First-principles data

Q: What does HSE give for YLi3As2 (P-3m1)?
A: The calculated smallest direct gap is 1.779 eV and the hole mass (harmonic mean over directions) is 0.271 m_e.

Task: estimate the HLE17 result for HgPdTl2Cl6(0 1 0) surface (C2/m) (10.2 Å thin film).
Answer: calculated smallest direct gap 1.554 eV

Task: estimate the HSE result for cesium calcium tribromide (CsCaBr3) (Cmcm).
Answer: calculated smallest direct gap 5.561 eV

Task: estimate the r²SCAN result for the (010) surface of In2Ga3N3As2 (Cm) (7.2 Å film).
Answer: calculated smallest direct gap 1.103 eV

Q: What does HSEsol give for the (100) surface of ScNbPt2Sn2 (Pmn21) (8.8 Å film)?
A: The calculated smallest direct gap is 0.187 eV.

Task: estimate the LAK result for the (1 1 0) surface plane of lithium chloride (LiCl) (F-43m) (7.7 Å thin film).
Answer: calculated smallest direct gap 6.571 eV
In the lab, bulk LiCl (NaCl structure, Fm-3m) shows a band gap of 9.4 eV.

Q: What does HSE give for double perovskite AuAgCs2Cl6(1 0 0) surface (I4/mmm) (14.4 Å thin film)?
A: The calculated smallest direct gap is 2.161 eV.

Q: What does HSE give for WMgCa2N4 (Pmn21)?
A: The calculated smallest direct gap is 3.856 eV.